DFT results

At the r2SCAN+rVV10 level, OH-covered anatase TiO2(001) with 4.7 nm⁻² on-top OH, after one-for-one Br-for-OH exchange of 1.6 OH nm⁻² (1.28 nm^2 surface supercell) (remark: a rebuilt layer, which a real surface needn't reach; from a provisional projection) shows a mean Br-Ti ICOHP (added Br bonded to 2 Ti) of -2.50 eV and a mean Br-Ti bond order ICOBI (added Br bonded to 2 Ti) of 0.47.